amorphous HfO2 with 6.7 OH per 100 Å², then with 5.0 OH per 100 Å² replaced by F, recoil ejection of HfF from the surface, collective kick of the HfF unit (shared ligands in) along the surface normal, outward, 5 Hf–O and 1 F–Hf bonds to the surface, Hf at −4.36 Å relative to the highest atom, 1.19 nm² cell, 0 K by RPBE on r2SCAN geometries (remark: not checked against measurements; a learned potential made the glass) → E_removal (neutral HfF to infinite separation, unrelaxed) 17.26 eV